First-principles data

ScSbGa2O6 (Pcc2); HLE17; effective mass of electrons 1.23 m_0
CdZn2S2Te (P3m1, trigonal); r2SCAN meta-GGA; effective mass of electrons 0.15 m_0
HfSi2C3 (Pmm2, orthorhombic); r2SCAN meta-GGA; effective mass of electrons 0.36 m_0
Cs2NaIrCl6 (P-3m1); MS-PBEl (remark: doubtful); effective mass of electrons 1.89 m_0
SrAu2O2 (I41/amd); LDA+U; effective mass of electrons 0.09 m_0
SrZnO2 (strontium zincate) (Cmcm, orthorhombic); optB88-vdW; effective mass of electrons 0.30 m_0
Mg4InGaBi2N8 (Pm, monoclinic); GGA-PBEsol; effective mass of electrons 0.08 m_0
HgCd3STe3 (P3m1); r²SCAN+rVV10 (remark: doubtful: the gap is so narrow that the bands may be inverted); effective mass of electrons 0.05 m_0
Cs2KInBr4 (P2/m, monoclinic); r2SCAN meta-GGA; effective mass of electrons 0.62 m_0
ZrSnTe4 (I-4, tetragonal); LMBJ; effective mass of electrons 0.69 m_0
Au2HfCl2Br4 (C2/m); GGA-PBEsol; effective mass of electrons 0.40 m_0
SrTiF6 (strontium fluorotitanate) (R-3, rhombohedral); r2SCAN meta-GGA (remark: doubtful); effective mass of electrons 5.64 m_0
Tl2AgIrCl6 (P-3m1, trigonal); DFT-LDA; effective mass of electrons 1.01 m_0
MgCdZn2S4 (I-42m, tetragonal); DFT-LDA; effective mass of electrons 0.17 m_0
AuCuBr6 (R-3); HSE06 hybrid DFT; effective mass of electrons 0.55 m_0
Na4Be4AsP3 (Imm2, orthorhombic); HSE06 hybrid DFT (remark: doubtful); effective mass of electrons 0.53 m_0
AuAlO2 (Pna21, orthorhombic); GGA-PBEsol; effective mass of electrons 1.52 m_0
NaPSe3 (C2/m, monoclinic); r2SCAN meta-GGA (remark: doubtful); effective mass of electrons 1.23 m_0
Sc3AuO6 (P-1); SOGGA11; effective mass of electrons 1.87 m_0
GaAl3P3Sb (Amm2, orthorhombic); r²SCAN+SOC; effective mass of electrons 0.31 m_0
YZnAsO (R-3m, rhombohedral); r2SCAN meta-GGA (remark: doubtful); effective mass of electrons 0.36 m_0
AlGa2PO7 (Cm, monoclinic); r²SCAN+D4; effective mass of electrons 0.40 m_0
Cs2MoOCl5 (I4mm, tetragonal); GGA-PBEsol; effective mass of electrons 1.81 m_0
TiSnS4 (I-4); mBEEF; effective mass of electrons 0.71 m_0